Computed values

Q: What does r²SCAN give for tetragonal Hg$_{4}$Li$_{5}$Pb [P4/mmm]?
A: The electrons per atom (filled shells, Hg 5d) is 10, the band centre from the Fermi level (filled shells, Hg 5d) is -7.66 eV, the electrons per atom (filled shells, Pb 6s) is 1.7, the band centre from the Fermi level (filled shells, Pb 6s) is -8.45 eV, the electrons per atom (filled shells, Pb 6p) is 3.0 and the band centre from the Fermi level (filled shells, Pb 6p) is -2.19 eV.

Task: estimate the r²SCAN result for monoclinic GdO$_{12}$P$_{4}$Rb [P2$_{1}$/c].
Answer: shear modulus 35.8 GPa, Young's modulus 89.7 GPa, Poisson ratio 0.25, density 3.78 g/cm³, hydrostatic bulk modulus 58.7 GPa and universal anisotropy index 0.63